formula & symmetry & system & functional & remark & result \\
\hline
Br2F2Sn & Cmmm, no. 65 & - & rVV10 & doubtful & hole effective mass m_h* harmonically averaged over directions 3.626 m_0 \\
barium dititanate & C2, no. 5 & -2.4% isotropic strain within the (100) plane & PBEsol & - & hole effective mass m_h* harmonically averaged over directions 2.241 m_0; E(ε) − E(0) 11.76 meV/atom; average in-plane normal stress (+ tensile, − compressive) -6.431 GPa \\
Al4Te2SeS & P3 & - & LDA & - & hole effective mass m_h* harmonically averaged over directions 0.334 m_0 \\
MgSe2Zn & Cm, no. 8 & ε = +2.4% along [001], all other strain components zero & PBEsol & - & hole effective mass m_h* harmonically averaged over directions 0.350 m_0; E(ε) − E(0) 3.368 meV/atom; σ (uniaxial, tension positive) 1.943 GPa \\
IGZO & R3m, no. 160 & - & PBEsol & doubtful & hole effective mass m_h* harmonically averaged over directions 1.000 m_0 \\
Ge4SSe2Te & Pm, no. 6 & +1.5% uniaxial strain parallel to [010] & LDA & - & hole effective mass m_h* harmonically averaged over directions 0.297 m_0 \\
AlInS3 & R-3, no. 148 & - & r2SCAN & - & hole effective mass m_h* harmonically averaged over directions 0.702 m_0 \\
SrCeO3 & P3m1 & -3% biaxial strain in the (0001) plane, other dimensions held & PBEsol+U & doubtful & hole effective mass m_h* harmonically averaged over directions 2.651 m_0 \\
CdMg4O6Zn & Pm, no. 6 & +1% isotropic strain within the (001) plane & mBJ & doubtful & hole effective mass m_h* harmonically averaged over directions 1.868 m_0 \\
Ag5Cl2PS4 & Amm2, no. 38 & +0.8% isotropic strain within the (010) plane & GLLB-SC & - & hole effective mass m_h* harmonically averaged over directions 1.320 m_0 \\
GeN4SiZn2 & P21, no. 4 & sheared by +6.75% between the [001] and [010] axes & r2SCAN & - & hole effective mass m_h* harmonically averaged over directions 0.721 m_0; E(ε) − E(0) 16.39 meV/atom; shearing stress (τ) 7.163 GPa \\
GaO3Y & R-3, no. 148 & R-3 ordering, 43% unlike pairs & PBEsol & doubtful & hole effective mass m_h* harmonically averaged over directions 3.519 m_0 \\
BGaP2 & P-6m2, no. 187 & - & LDA & - & hole effective mass m_h* harmonically averaged over directions 0.626 m_0 \\
aluminium sulfide & R-3c, no. 167 & - & PBE & - & hole effective mass m_h* harmonically averaged over directions 0.721 m_0 \\
Hf2LaNaO6 & P4/mmm, no. 123 & - & optB88-vdW & doubtful & hole effective mass m_h* harmonically averaged over directions 1.696 m_0 \\
B2InS6Sc & R-3, no. 148 & - & revTPSS & - & hole effective mass m_h* harmonically averaged over directions 0.640 m_0 \\
Na2CdSe2 & Ibam & on the lattice of Na2ZnSe2 & PBEsol & - & hole effective mass m_h* harmonically averaged over directions 0.430 m_0 \\
Ge3Si13 & Pm, no. 6 & -0.75% isotropic strain within the (001) plane & GFN1-xTB (tight binding) & doubtful: the gap is so narrow that the bands may be inverted & hole effective mass m_h* harmonically averaged over directions 0.297 m_0 \\
MgO2Zn & P3m1, no. 156 & +3% (0001) biaxial strain, out-of-plane dimension fixed & revPBE & - & hole effective mass m_h* harmonically averaged over directions 0.728 m_0; E(ε) − E(0) 18.17 meV/atom; average in-plane normal stress (+ tensile, − compressive) 7.183 GPa \\
HfS4Ti & - & two-dimensional structure & PBE & - & hole effective mass m_h* harmonically averaged over directions 0.200 m_0 \\
rhombohedral perovskite AlBiO3 & - & +2.4% uniaxial strain parallel to [0001] & PW91 & - & hole effective mass m_h* harmonically averaged over directions 1.969 m_0 \\
Se3Cl2 & P21/c & +1.2% uniaxial strain along [100] & PBEsol+D3(BJ) & doubtful & hole effective mass m_h* harmonically averaged over directions 1.583 m_0 \\
defect chalcopyrite cadmium thioaluminate & - & external pressure of 4 GPa & PBEsol & - & hole effective mass m_h* harmonically averaged over directions 0.523 m_0 \\
GaInN2 & P3m1, no. 156 & - & revPBE & - & hole effective mass m_h* harmonically averaged over directions 0.183 m_0 \\